MnFe2Ni2 in I4mm (-1% uniaxial strain along [001]) was studied in MEAM (force field), where its elastic strain energy equals 0.418 meV/atom and its uniaxial tensile stress (negative in compression) equals -1.119 GPa.
Within LDA, Hf2SSe3 in P3m1 (-1% biaxial strain in the (0001) plane) is found to have an elastic strain energy of 2.132 meV/atom and a mean in-plane stress (negative in compression) of -1.264 GPa.